Computed values

FeCoNi2 (P4/mmm), -1% biaxial strain in the (001) plane | MACE-MPA-0 (machine-learned potential) | V/N: 11.1 Å3/atom